Simulation summary

1. Ba3Sr2SnS6 [C2]: SOGGA enthalpy of mixing ΔH_mix from the C2/m end members Ba5SnS6 and Sr5SnS6 7.550 meV/atom